r2SCAN+rVV10 gives brookite TiO₂(111) (Pbca, free-standing slab, 4 cation layers) (indexed on a 9.2 × 5.4 × 5.1 Å cell, with 7 H2O taken up on each face per 74 Å² cell) (remark: not checked against measurements; these methods wrongly put other TiO2 phases below rutile) an energy relative to bulk rutile (P42/mnm) and isolated H₂O at 0 K of -148.2 meV per cation and a ΔE_bulk of the parent crystal vs. rutile (P42/mnm) of -15.8 meV per cation.